Calculated properties

Crystal, Symmetry, System, Method, Remark, Magnetic moment per atom [μB per atom]
BiIrBa2O6, P-1, -, DFT-PBEsol, -, 0.20
Ca2MnBiO6, C2/m, "(010) surface, 5.6 Å film", DFT-PBEsol, not the ground state, 0.20
V2Ga2O7(010) surface, C2/m, 4.3 Å slab, DFT-r2SCAN, -, 0.18
LiFeAl2O6, C2/m, "(010) surface, 12.6 Å film", DFT-HSE06, not the ground state, 0.30
VPd3, Pm-3m, -, OFR2, -, 0.31
Pt2Fe(001) surface, I4/mmm, 11.3 Å slab, HSEsol, -, 1.37
Pt2Co3Rh(10-10) surface, P-3m1, 4.6 Å slab, DFT-PBEsol, -, 1.27
zircon-type VHoO4, -, -, rev-vdW-DF2+U, -, 0.67
SnFe2SrBa2O9, P-3m1, -, DFT-r2SCAN, -, 0.53
MnCoTe2, P-4m2, "sheet, 3 layers", DFT (LDA), "doubtful: the cells may be in different spin or electronic states, so their differences needn't come from the stated change", 0.65
MnAu2Ga, Fm-3m, "(110) surface, 8.9 Å film", DFT (LDA), -, 1.04
Cr2O3, -, "(010)-oriented slab, roughly 8 angstroms thick", DFT-HSE06, not the ground state, 1.20
RuCaSrBaO6, F-43m, -, DFT-HSE06, not the ground state, 0.20
AuMnO3(100) surface, P2_1/m, 4.4 Å slab, LDA+U, not the ground state, 0.80
CuPt3Mn(001) surface, Cmcm, 3.9 Å slab, DFT-r2SCAN, not the ground state, 1.04
Co2Pd2PtMn4, C2/m, -, DFT-PBEsol, -, 1.87
NpBr3, P63/m, -, N12, -, 1.00
CuUPO(100) surface, P4/nmm, 5.6 Å slab, DFT-HSE06, -, 0.50
Ti5Mn4Co, P4/mmm, "(110) surface, 4.2 Å film", DFT-PBEsol, -, 0.60
MnCoGe, Pnma, "(001) surface, 3.5 Å film", DFT-r2SCAN, -, 1.85
Pt4CoFe5, Pmmm, -, r2SCAN+rVV10, -, 1.91
Sc4YGd3O12, Pm, -, DFT-HSE06, -, 1.05
TlU2Se6(100) surface, Immm, 7.8 Å slab, DFT-PBEsol, -, 0.45
CeRbS2, R-3m, -, EV93, -, 0.25
VNbO4, C2/m, "(001) surface, 6.2 Å film", DFT-r2SCAN, -, 0.33
SmRh, Pm-3m, -, DFT-HSE06, -, 2.94
Mg2MnIBr5, Cm, -, DFT-HSE06, -, 0.56
Co5Pd2, C2/m, -, r2SCAN-L, -, 1.35
SnIr2U2(100) surface, P4/mbm, 7.6 Å slab, DFT (LDA), -, 0.59
NbMoS3Se, Cm, -, HSE06+D3(BJ), -, 0.11
Fe2Ir, Cmcm, "(001) surface, 10.1 Å film", DFT-PBEsol, not the ground state; doubtful, 0.49
cubic GaFeMn2(110) surface, -, 4.0 Å slab, HISS, -, 2.75